gas-phase reaction Ti(N(CH3)2)4 + C6H5OH → Ti(OC6H5)(N(CH3)2)3 + HN(CH3)2, second reactant: a molecular model of a phenolic hydroxyl; surface modeled: an oxidised carbon mask, or a resist by ωB97M-V//ωB97X-D3(BJ) (remark: not checked against measurements) → activation enthalpy at 298 K relative to the separated reactants on the singlet surface -21.7 kJ mol⁻¹
the gas-phase reaction Ba(iPrCp)2 → Ba(iPrCp) + iPrCp by a collision-limit estimate on ωB97M-V//PBE0-D3(BJ) (remark: not checked against measurements) → log10(k∞,max/s⁻¹) at 200 °C -21.6, log10(k∞,max/s⁻¹) at 300 °C -14.1, log10(k∞,max/s⁻¹) at 400 °C -8.9
monoclinic (P21/c) HfO2 with La on 6.25% of the cation sites, Sc on 6.25% of the cation sites and compensating vacancies on 3.12% of the O sites, stress-free, one quasi-random Hf28La2Sc2O62 cell by hybrid DFT (HSE06) (remark: not checked against measurements) → pseudocubic lattice parameter, shortest axis 5.167 angstrom, second-longest pseudocubic lattice parameter 5.198 angstrom, largest of the three pseudocubic cell lengths 5.306 angstrom
amorphous indium-gallium oxide (3:1 In:Ga), O atom (neighbours Ga at 1.91 Å (which has 5 O), In at 2.09 Å (5 O), In at 2.35 Å (6 O), In at 2.40 Å (6 O); 2.88 Å from the defect) at an O vacancy (charge +2; the missing O was bonded to 2 In and 1 Ga; nearest metals In at 2.1 Å, Ga at 2.4 Å, In at 2.8 Å, In at 3.1 Å and In at 3.5 Å) by LAK ΔSCF on r²SCAN geometries (remark: not checked against measurements; a learned potential made the glass; includes a lasting rearrangement of the glass; without the cell's charged background, about 0.2 eV higher per unit of positive charge) → ΔBE(O 1s) relative to the O mean in the defect-free film 0.12 eV
alpha-Sb2Te3, P_Sb center by hybrid DFT (HSE06) (remark: this method missed its lab check) → sole stable charge state 0.00 e
Cu_3 cluster on α-Al2O3(0001) hydroxylated with 15.3 bridging OH per nm², lowest total energy among the structures sampled, no cluster-surface reaction by DFT-PBEsol (remark: the same calculation in r2SCAN+rVV10 missed its lab check; may include a change of the surface itself) → detachment energy of one atom to an isolated adatom 1.10 eV
amorphous Si3N4 with 4.3 NH2 and 4.3 NH per nm², tetrakis(dimethylamido)hafnium adsorbed on a full inhibitor layer of pivalic acid (bound by tBuCOOH + NH2* → C5H9O2* + NH3; 3.4 per nm²), 1.16 nm² cell by r²SCAN+rVV10 (remark: not checked against measurements; one patch of a glass that a learned potential made; the slab has a lower form) → adsorption energy of the intact molecule, negative when bound -0.65 eV
stack of α-In2Se3 (fourfold side down), α-In2Se3 (fourfold side down) and α-In2Se3 (fourfold side up) (bottom to top) in AbBcA BcCaB CbAaC stacking, stacking sequence read from the bottom up, capital letters denote anions by optB86b-vdW (remark: not checked against measurements; rough, as the gap is nearly or fully closed) → average electrostatic potential at the atoms of layer 2 relative to those of layer 1 (layers numbered from the bottom) -804.9 mV, average electrostatic potential at the atoms of layer 3 relative to those of layer 2 (layers numbered from the bottom) 102.4 mV
loss of one H atom from adsorbed CNH to the surface, forming CN* and H*, on Al-terminated RuAl(100) by RPBE//rev-vdW-DF2 (remark: not checked against measurements) → energy of reaction with all species adsorbed separately -0.57 eV
MIM capacitor stack with an amorphous HfO2 dielectric, TiN(001) electrodes and 5.2 added O atoms per nm², interface-2 by DFT-PBEsol (remark: one small model of the interface; the same calculation in HSE06 failed its lab check) → E_CBM(oxide) − E_F 2.30 eV
methylated a-SiO2 representing SiOCH, with surface densities of 2.8 nm⁻² for Si-CH3 and 1.4 nm⁻² for OH, reaction WF6 → WF5* + F* (opening one of the surface's Si-O bonds), 10 Pa gas pressure, 1.45 nm² cell by transition-state theory on HSE06-D3(BJ)//r²SCAN+rVV10 (remark: r2SCAN+rVV10 missed its lab check on sticking probabilities; one patch of a glass that a learned potential made; the slab may have a lower form; with estimated vibrations) → log10(k/s⁻¹) from the adsorbed state at 250 °C 0.6
gas-phase dissociation HfCl4(NMe3) → HfCl4 + NMe3 by PBE0-D3(BJ)//ωB97X-D3(BJ) (remark: not checked against measurements) → bond dissociation energy at 0 K 1.02 eV
hydroxylated monoclinic HfO2(001), with 7.6 bridging OH per nm², after replacing 7.6 OH per nm² by Cl, reaction OH(surface) + HCl(g) → Cl(surface) + H2O(g), simulation cell with a 1.05 nm² cross-section parallel to the surface by HSE06//r²SCAN+rVV10 (remark: not checked against measurements) → coverage-averaged reaction energy, 0 → this coverage 0.20 eV, average reaction energy from 5.7 per nm² to this coverage 0.57 eV
one Cs atom on suspended single-layer 1H-WSe2 with two vertically aligned Se vacancies, one per face, at its adsorption site by r²SCAN+rVV10 → Q_B(Cs) 0.86 e, Cs magnetic moment (Hirshfeld) 0.01 Bohr magnetons, N↑ − N↓ 1 Bohr magnetons, nearest-neighbor Cs–Se distance 3.79 angstrom, nearest-neighbor Cs–W distance 4.07 angstrom
gas-phase dissociative electron attachment e⁻ + AlF3(NHMe2) → AlF3⁻ + HNMe2 by B2GP-PLYP-D3(BJ)//ωB97X-D3(BJ) (remark: not checked against measurements) → E_th (thermochemical, 0 K) 1.03 eV
Mo(110)/amorphous SiO2/Mo(110) with an excess of 1.8 O atoms nm⁻², O atom (bonded to 2 Si at 1.62 to 1.63 Å with an angle of 126°; 4.2 Å into the amorphous SiO2 from the electrode's outer plane) in a stack by PBEsol ΔSCF on r²SCAN geometries (remark: atoms' shifts narrowly missed their lab check; one small model of the interface; the stack has a lower, rebuilt form; the oxide's binding energies are probably too high) → O 1s BE (vs. E_F, calibrated to one measured line) 532.49 eV
Rh3 cluster on Mo(110), lowest total energy among the structures sampled, no cluster-surface reaction by RPBE (remark: the same calculation in r2SCAN+rVV10 missed its lab check) → E_b/n relative to isolated adatoms (positive = attractive) 0.05 eV, detachment energy of one atom to an isolated adatom 0.14 eV, ΔE per atom relative to bulk metal -0.51 eV, E_b = (E_slab + n E_atom − E_cluster/slab)/n 5.49 eV
GaN, V_N, direction-averaged, q = +3, n_def = 1e20 cm⁻³, carrier-phonon scattering not included by r²SCAN + T-matrix and Boltzmann transport (remark: this method missed its lab check on dopants that give free carriers; the defect's scattering is probably a little low; a lower structure may have been missed; this charge state may not be the stable one) → relative lowering of the 300 K lattice thermal conductivity 61 %, excess thermal resistivity at room temperature 6.5 m K/kW
Si(111), with one H on each top Si atom, etch step (*Si)SiH2F + HCl(g) → *SiH + SiH2ClF(g) (HCl breaking the last Si-Si back bond), 1.15 nm² cell by transition-state theory on ωB97M-V//r²SCAN+rVV10 (remark: r2SCAN+rVV10 missed its lab check on barriers) → base-10 logarithm of the forward rate per unoccupied site in s⁻¹, from the gas at 1 Torr, 25 °C -18.3, base-10 logarithm of the forward rate per unoccupied site in s⁻¹, from the gas at 1 Torr, 250 °C -9.5, base-10 logarithm of the forward rate per unoccupied site in s⁻¹, from the gas at 1 Torr, 600 °C -4.7, log10 of the rate constant (s⁻¹) from the adsorbed state at 25 °C -12.2, log10 of the rate constant (s⁻¹) from the adsorbed state at 250 °C -2.1
the gas-phase dissociation Htfac⁺ (rearranged) → CF3C(OH)CHC(O)CH2⁺ (rearranged) + H, parent molecule: trifluoroacetylacetone (enol) by ωB97M-V//ωB97X-D3(BJ) (remark: not checked against measurements) → ΔE of dissociation at 0 K 2.92 eV
AlAs, Sb_Al center, q = +2, no scattering by free electrons or holes by r²SCAN + T-matrix and Boltzmann transport (remark: this method missed its lab check on dopants that give free carriers; the defect's scattering is probably a little low) → concentration of defects at which the phonon thermal conductivity at room temperature falls by 10% 3e+18 per cm³, concentration of defects at which the phonon thermal conductivity at room temperature falls by 50% 4.1e+19 per cm³
CH3NCH2 adsorbed on Al-terminated Al3Ta(110) by r²SCAN+rVV10//rev-vdW-DF2 (remark: the same calculation in rev-vdW-DF2 missed its lab check) → surface binding energy of the adsorbate, E_b (negative if bound) -1.65 eV, E_form (ref. CH4(g), NH3(g), H2(g)) 1.84 eV
Ru (space group P63/mmc), substrate-free layer, 1.35 nm thick, parallel to the (11-20) plane, conduction along [1-100] at 300 K, 10 atomic planes thick by DFT (r2SCAN) (remark: not checked against measurements; magnetic here, unlike the bulk, perhaps spuriously; functionals differ widely on its moments) → width-normalised Sharvin conductance G_Sh/W 13.1 G₀/nm, ballistic conductance normalised to cross-sectional area 0.749 ×10¹⁵ S/m², ballistic conductance per unit area relative to bulk 0.533, σ/σ_bulk in the constant relaxation time approximation with τ = τ_bulk 0.238, majority-spin fraction of the ballistic conductance 55 %
product complex of the gas-phase ligand exchange Ir(acac)(CO)2 + SiH2Cl2 → IrCl(CO)2 + SiH2ClOC(CH3)(CHC(CH3)(O)), singlet; acac: acetylacetonate by r²SCAN-D4//ωB97X-D3(BJ) (remark: not checked against measurements) → enthalpy relative to the separated reactants at 298 K -25.4 kJ mol⁻¹